{"formula": "wurtzite gallium nitride", "case": "N-site F next to Ga-site Cd, charge +1, Cs symmetry", "xc": "HSE06 at r2SCAN's lattice", "mean F–Ga distance (defect F to 3 Ga neighbours) [Å]": 2.141}